Crystal & Symmetry & System & Method & Remark & Nuclear quadrupole coupling constant (NQCC) of gallium-69 [MHz] & Integrated spin magnetization in the atom's Voronoi volume [electrons] \\
\hline
wurtzite GaN & P63mc & Fe on Ga's site, charge -1, spin 2, about Cs symmetry, nucleus: Ga with 4 N at 1.90 to 1.96 Å, 3.18 Å from the atom with the most spin, mean of 2 alike & PBEsol on HSE06 geometries & not a gapped ground state in this method & -11.6 & 0.010 \\